Computed values

Within optB88-vdW//rev-vdW-DF2, adsorbed SiH₃SiH₂ on Si-terminated Mo₃Si(110) carrying 17.7 pre-adsorbed F per nm² (1.35 nm² cell) (remark: the same calculation in rev-vdW-DF2 missed its lab check on clean surfaces; the surface itself rearranges; the layer rearranges into a higher form than its reference, and a lower one may exist; an adsorbed state may be short-lived) is found to have an energy of formation from SiH₄(g) and H₂(g) of 1.05 eV.
Within r2SCAN meta-GGA, an In atom (neighbours O at 2.03 and 2.05 Å; H at 2.30 Å; nearest metal Zn at 3.17 Å; 2.3 Å from the defect) with the most spin in its sphere at an O vacancy holding one H (charge 0; as H on metal; the missing O was bonded to 1 In and 2 Zn; nearest metals Zn at 1.8 Å, Zn at 1.9 Å, In at 2.5 Å, Zn at 2.8 Å and In at 3.0 Å) in amorphous phase of In-Ga-Zn-O with 1:1:4 cation stoichiometry (remark: a learned potential made the glass; this form is never the stable one in HSE06) is found to have a Ns↑ − Ns↓ in the atom's PAW sphere of 0.187 electrons, a p-orbital spin population in the atom's PAW sphere of 0.094 electrons and a d-orbital spin population in the atom's PAW sphere of -0.002 electrons.
An O atom (bonded to 1 In and 2 Ga; 2.94 Å from the defect) at an O vacancy holding one H (charge +1; as H on metal; the missing O was bonded to 2 In, 1 Ga and 1 Zn; nearest metals Ga at 1.8 Å, Zn at 2.3 Å, In at 2.6 Å, In at 2.9 Å and In at 3.1 Å) in amorphous In-Ga-Zn oxide (In:Ga:Zn = 3:1:1) was studied in LAK on r2SCAN geometries (remark: such values missed their lab check; a learned potential made the glass), where its oxygen-17 quadrupolar coupling C_Q equals 4.82 MHz.
Within RPBE//rev-vdW-DF2, cyclo[CCHCH2CHCHCHCHCH] adsorbed on Rh(100) (remark: the same calculation in rev-vdW-DF2 missed its lab check) is found to have an energy of formation from CH₄(g) and H₂(g) of 9.64 eV.
Within HSE06 hybrid DFT, near-interface N_O in an a-Al₂O₃/a-In₃GaZn₂O₈ stack (0.1 Å into the amorphous In3GaZn2O8 from interface 1, at a site bonded to 1 Al + 1 Ga + 1 In) (remark: one site in one model) is found to have a total spin magnetisation in charge state 0 of 1 μ_B, a nearest-neighbour distance of the N atom (N–Ga), q = 0 of 1.886 Å, an intrinsic atomic orbital (IAO) partial charge of N in charge state 0 of -0.64 e and a highest Hirshfeld atomic spin density, on N, q = 0 of 0.79 μ_B.
An ordered monolayer of the alcohol C4H10O (R-OH → RO* + H*, R = butyl, H* on a surface anion) on bare GaN(10-10) (2.43 molecules per nm², 2 per cell) was studied in rev-vdW-DF2 (remark: not checked against measurements), where its energy change per molecule on reaction of the gas with the uncoated surface (negative if energy is released) equals -2.65 eV and its areal reaction energy ΔE/A (uncoated surface and gas as reference, ΔE < 0 favorable) equals -6.5 eV/nm².
tetragonal-phase Hf₀.₅Zr₀.₅O₂ (P42/nmc) with substitutional nitrogen on 3.12% of the anion sublattice and 1.56% of oxygen sites left empty as compensating vacancies (clamped to the polar phase's (111) plane at +2% biaxial strain, in its own lowest orientation, one quasi-random Hf16Zr16O61N2 cell) was studied in r2SCAN+rVV10 (remark: the tetragonal cell is distorted, and is tetragonal only on average), where its CN_eff(Hf) equals 6.5, its average first-shell bond length of Hf equals 2.134 Å, its CN_eff(Zr) equals 6.4, its average first-shell bond length of Zr equals 2.151 Å, its CN_eff(O) equals 3.3 and its average first-shell bond length of O equals 2.144 Å.
Within r2SCAN meta-GGA, scandium trialuminide (No. 221) (L12 structure, in compression along [110], other stresses relaxed) is found to have a (V − V0)/V0 at 0.8% strain in compression of -0.6 %, a (V − V0)/V0 at 2% strain in compression of -1.4 %, a (V − V0)/V0 at 4% strain in compression of -2.7 %, a (V − V0)/V0 at 6% strain in compression of -4.2 %, a (V − V0)/V0 at 8% strain in compression of -5.7 % and a (V − V0)/V0 at 10% strain in compression of -7.1 %.
Within LAK on r2SCAN geometries, an O atom (bonded to 2 In and 1 Ga; 2.77 Å from the defect) at an O vacancy holding one H (charge +1; as H on metal; the missing O was bonded to 3 In and 1 Ga; nearest metals In at 2.2 Å, In at 2.2 Å, In at 2.2 Å, Ga at 2.3 Å and Ga at 4.0 Å) in amorphous indium gallium oxide with an atomic In:Ga ratio of 2:1 (remark: such values missed their lab check; a learned potential made the glass) is found to have an oxygen-17 quadrupolar coupling C_Q of 4.00 MHz.
Within HSE06 hybrid DFT, Hf substituting for Al next to Ti substituting for Al (Hf_Al–Ti_Al) in wurtzite aluminum nitride (No. 186) (charge +1, spin 1/2, about Cs symmetry, nucleus: Al with 4 N at 1.87 to 1.91 Å, 2.96 Å from the atom with the most spin, mean of 2 alike) is found to have a quadrupole coupling constant CQ(²⁷Al) of 3.61 MHz, a quadrupolar asymmetry parameter ηQ of 0.83 and a N↑ − N↓ in the atom's Voronoi cell of 0.003 electrons.
Pt substituting for Sn (Pt_Sn) in rutile tin dioxide (No. 136) was studied in r2SCAN meta-GGA (remark: the spin is unsure; this charge state isn't settled), where its local magnetic moment on the Pt atom in charge state +1, within its PAW sphere equals 0.39 μ_B.
the reaction Si2Cl6* → SiCl2SiCl3* + Cl* on Si-terminated tetragonal MoSi2(112) precovered with 6.5 Cl per nm² (1.24 nm² cell) was studied in harmonic transition-state theory on RPBE//rev-vdW-DF2 (remark: the saddle has no imaginary mode on a rigid slab; the surface itself rearranges; the layer rearranges into a higher form than its reference, and a lower one may exist; may include a further rebuilding of the surface; the barrier may be too low, as DFT didn't follow the whole path; may be too fast, as any rise to the separated fragments isn't counted), where its log10 γ (reaction probability per gas-phase collision with the surface, no blocking by the layer, 300 °C) equals -28.9.
S solute substituting for Pt at the 60° dislocation with Burgers vector 1/2⟨110⟩ in platinum (No. 225) (Burgers vector 1/2⟨110⟩, line along ⟨110⟩, glide plane (111), one defect per 8.3 Å of line) was studied in DFT (PBEsol), where its nearest-neighbor distance of S at the dislocation core equals 2.26 Å, its net charge of S at the dislocation core from Löwdin population analysis equals 0.03 e, its distance of the lowest-energy site from the dislocation core centre equals 1.9 Å and its Voronoi excess volume of its most favourable core site before segregation equals 7.7 %.
A Br atom (bonded to Si, and to Hf of the surface) of intact adsorbed SiBr4 on amorphous HfO2 with 6.7 OH per nm² (coverage 0.84 per nm²) was studied in r2SCAN+rVV10 (remark: one small patch, and a learned potential made the glass; at best metastable, as a reacted form is lower), where its bonded Br–Si distance equals 2.50 Å, its Br–Hf(surf) bond length equals 2.87 Å and its height relative to the topmost heavy atom of the surface before adsorption equals -0.5 Å.
The etch step (*NH)(*O)SiF2 + HF(g) + NH3(g) → (*NH)SiF3 + *OH + NH3(g) (HF breaking the Si-O back bond, with NH3 as the proton's relay; once the site has reacted with 1 HF) on Si₂N₂O (amorphous, surface groups per nm²: 1.7 NH₂, 3.4 OH, 3.4 NH) (at the Si that starts bonded to F at 1.58, F at 1.60, O at 1.62 and N at 1.68 Å, whose 1.62 Å bond breaks, 1.18 nm² cell) was studied in HSE06-D3(BJ)//r2SCAN+rVV10 (remark: r2SCAN+rVV10 missed its lab check on barriers; a higher saddle may lie on the way; a proton is already shared or passed in the adsorbed state; its edge-sharing tetrahedra may be unusually reactive; one patch of a glass that a learned potential made; one site of one small amorphous model; the surface is metastable, as it has a lower form), where its reaction barrier measured from the adsorbed initial state equals 1.75 eV.
A Zn atom (bonded to 5 O; to 4 O without the defect; 2.71 Å from the defect) at interstitial H (charge +1; as a hydroxyl; nearest metals In at 2.4 Å, Zn at 2.4 Å, Zn at 2.5 Å, Zn at 2.6 Å and Zn at 2.7 Å) in amorphous In-Ga-Zn oxide (In:Ga:Zn = 2:1:3) was studied in HSE06 on r2SCAN geometries (remark: such values missed their lab check; a learned potential made the glass), where its nuclear quadrupole coupling constant C_Q of ⁶⁷Zn equals -26.3 MHz.
A Zn atom (bonded to 4 O at 1.93 to 2.11 Å) in amorphous gallium zinc oxide with an atomic Ga:Zn ratio of 2:1 (defect-free, quenched sample 8) was studied in r2SCAN meta-GGA (remark: such values missed their lab check; a learned potential made the glass), where its nuclear quadrupole coupling constant C_Q of ⁶⁷Zn equals 20.4 MHz and its ηQ equals 0.25.
Within r2SCAN meta-GGA, an O atom (bonded to 2 In and 2 Zn; 3.03 Å from the defect) at an O vacancy with one H 3.2 Å away (charge -1; as H on metal; the missing O was bonded to 1 In, 1 Ga and 2 Zn; the metals nearest to the vacant site are Ga at 1.5 Å, In at 1.9 Å, Zn at 2.2 Å, In at 3.0 Å and In at 3.6 Å) in amorphous phase of In-Ga-Zn-O with 2:1:2 cation stoichiometry (remark: such values missed their lab check; a learned potential made the glass; metals trap two of the electrons, and in HSE06 such forms are almost never as stable as charge +1) is found to have an oxygen-17 quadrupolar coupling C_Q of -2.41 MHz and a ηQ of 0.53.
Within TASK on r2SCAN geometries, AlN (P63mc) with Sb on 2.78% of the N sites (1.3×10²¹ cm⁻³) (periodic array of neutral dopants, at the undoped r2SCAN lattice, no spin-orbit coupling) (remark: the same calculation in HSE06 missed its lab check; other states lie between the host-like edges) is found to have a calculated bandgap shift upon doping, measured between the host-like band edges of 0.052 eV.
Within HSE06 ΔSCF on r2SCAN+rVV10 geometries, an O atom (bonded to C, and to Ti of the surface; accepting an H bond from O) of intact adsorbed acetylacetone (enol) on bare TiO₂ anatase (101) surface (coverage 0.86 per nm²) (remark: not checked against measurements) is found to have an O 1s binding energy shift relative to O bonded to C in gas-phase acetylacetone of 0.55 eV.
Within HSE06 ΔSCF on r2SCAN geometries, an O atom (of a hydroxyl; neighbours In at 2.15 Å (which has 6 O), In at 2.20 Å (6 O), In at 2.29 Å (6 O); H at 0.978 Å; 0.98 Å from the defect) at interstitial H (charge -1; as a hydroxyl; nearest metals In at 2.6 Å, In at 2.7 Å, In at 2.7 Å, In at 2.7 Å and In at 2.9 Å) in amorphous In2O3 (remark: a learned potential made the glass; it may ionize in a larger cell; metals trap two of the electrons, and in HSE06 such forms are almost never as stable as charge +1; without the cell's charged background, about 0.2 eV higher per unit of positive charge) is found to have an O 1s core-level binding energy shift relative to the O average in the defect-free film of 1.86 eV.
Within r2SCAN+rVV10 with HSE06 band edges, Mg substituting for Al (Mg_Al) in ordered AlSb₀.₇₅As₀.₂₅ (No. 215) (an ordered alloy, with the pure elements as reservoirs) (remark: not checked against measurements) is found to have a formation energy (EF = Eg/2) of 0.13 eV and a favored charge state for the Fermi level at the gap center of -1 e.
Within optB86b-vdW on r2SCAN geometries, Ru substituting for Al (Ru_Al) in rhodium aluminide (No. 221) is found to have a Ru magnetic moment of 0.65 μ_B.
Within HSE06 on r2SCAN geometries, a Ga atom (bonded to 4 O; to 5 O without the defect; 2.16 Å from the defect) at an O vacancy (charge 0; the missing O was bonded to 2 In and 2 Ga; nearest metals Ga at 1.0 Å, Ga at 2.2 Å, In at 2.2 Å, In at 2.8 Å and Ga at 3.2 Å) in amorphous indium gallium oxide with an atomic In:Ga ratio of 1:5 (remark: such values missed their lab check; a learned potential made the glass) is found to have a ⁷¹Ga QCC (C_Q) of 22.6 MHz.
Within PBEsol ΔSCF on r2SCAN geometries, Ga substituting for Al next to Zr substituting for Al (Ga_Al–Zr_Al) in α-aluminum oxide (No. 167) (charge -1, atom: Zr with 6 O at 2.05 to 2.18 Å and 1 Ga at 2.52 Å, part of the defect) (remark: such values missed their lab check, which had only other elements) is found to have a Zr 3d core-level shift with respect to Zr_Al in the +1 charge state of -3.09 eV.
Be substituting for Ga next to Ca substituting for Ga (Be_Ga–Ca_Ga) in monoclinic gallium(III) oxide (charge -1, spin 1/2, on the Ga site with 4 O at a mean 1.84 Å and the Ga site with 6 O at a mean 2.00 Å, about C1 symmetry, nucleus: O with 3 Ga at 1.84 to 1.95 Å, 2.76 Å from the atom with the most spin) was studied in DD-PBE0 on HSE06 geometries, where its a_iso(¹⁷O) equals -3.29 MHz, its uniaxial hyperfine constant b of the oxygen-17 nucleus (A∥ = a + 2b) equals -3.51 MHz, its eQV_zz/h at the ¹⁷O nucleus equals 6.86 MHz and its N↑ − N↓ in the atom's Voronoi cell equals 0.017 electrons.
a supported Zn cluster of 3 atoms on α-SiO₂(101) (cristobalite) with 4.9 single SiOH/nm² (lowest form found, unreacted with the surface) was studied in rev-vdW-DF2 (remark: the same calculation in r2SCAN+rVV10 missed its lab check), where its per-atom dissociation energy of the supported cluster into isolated adatoms equals 0.05 eV, its ΔE for detaching one adatom to infinite separation on the surface equals 0.12 eV, its energy per atom relative to the bulk metal equals 0.93 eV and its cluster binding energy per atom with respect to atoms in vacuum (> 0 if bound) equals 0.17 eV.
An O atom (neighbours Zn at 1.87 Å (which has 2 O), Zn at 1.92 Å (4 O), In at 2.11 Å (6 O); 3.26 Å from the defect) at an O vacancy holding one H (charge 0; as H on metal; the missing O was bonded to 1 In and 2 Zn; nearest metals Zn at 1.8 Å, Zn at 1.9 Å, In at 2.7 Å, Zn at 3.2 Å and Zn at 3.7 Å) in amorphous In-Zn oxide (In:Zn = 1:1) was studied in r2SCAN meta-GGA (remark: a learned potential made the glass; this form is never the stable one in HSE06), where its Ns↑ − Ns↓ in the atom's PAW sphere equals 0.002 electrons and its p-orbital spin population in the atom's PAW sphere equals 0.042 electrons.
Zn_5 on clean β-Si₃N₄(0001) (unreacted with the surface) was studied in r2SCAN+rVV10 (remark: this method missed its lab check; the surface is metastable, as it has a lower form), where its energy change on going from the flat-lying to the heaped or upright form equals 0.58 eV.
A Cl atom (in Cl3W; bonded to W, and to Ir of the surface; one of 2 alike) of the adsorbed product of the step WCl4* → WCl3* + Cl* (earlier: WCl5 dissociates at its bond to Cl) on Ir(111) (clean surface) (coverage 0.98 per nm²) was studied in PBEsol ΔSCF on r2SCAN+rVV10 geometries (remark: not checked against measurements; the product may have lower forms), where its Cl 2p3/2 binding energy shift relative to Cl bonded to H in gas-phase HCl (work function of the adsorbate-free surface added) equals -2.89 eV.
Within r2SCAN on HSE06 geometries, Li substituting for Zn next to Li substituting for Zn (Li_Zn–Li_Zn) in IGZO (No. 10) (Ga and Zn ordered in rows, charge -1, spin 1/2, about Cs symmetry, nucleus: O with 1 Li at 1.95 Å and 3 In at 2.12 to 2.14 Å, 2.87 Å from the atom with the most spin, mean of 2 alike) is found to have an eQV_zz/h at the ¹⁷O nucleus of 2.76 MHz and a N↑ − N↓ in the atom's Voronoi cell of 0.030 electrons.
Within DFT (PBEsol), the band of the rock of CH2 bonded to C and Ru (mixed with the bend of CH bonded to two C, Pt and Ru; twist of CH2 bonded to C and Ru; the higher in wavenumber of 2 such; one mode per cell) at the reacting site after the step Pt(MeCp)Me3 → C9H15Pt* + H* (Pt(MeCp)Me3 dissociates at a C-H bond of the ring's methyl) on Ru(0001) (clean) (1.0 nm² cell) (remark: not checked against measurements; the product may have lower forms) is found to have a per-cell infrared absorption intensity for light polarized normal to the surface of 0.0 km/mol.